DFT results

rubidium rhodium sulfide (RbRhS₂) (space group R3̄m, no. 166)
functional: DSH
calculated band gap: 2.58 eV

TiGe₂O₆ (space group P3̄1m, no. 162)
functional: PBEsol
elastic constant C13: 149.6 GPa
elastic constant C33: 326.5 GPa
elastic constant C44: 166.9 GPa
Poisson's ratio (Hill average): 0.253
longitudinal speed of sound in a polycrystal: 8.673 km/s
transverse speed of sound in a polycrystal: 4.984 km/s